We ran PBEsol on Ga2Ni4LaY (No. 187) and found that its single-crystal elastic constant C33 is 112.5 GPa, its single-crystal elastic constant C44 is 26.18 GPa, its Poisson's ratio from the Hill-averaged bulk and shear moduli is 0.322, its longitudinal wave velocity of the polycrystalline aggregate is 4.428 km s⁻¹, its transverse elastic wave velocity in the polycrystal is 2.270 km s⁻¹ and its Debye characteristic temperature from elastic data is 295.8 K.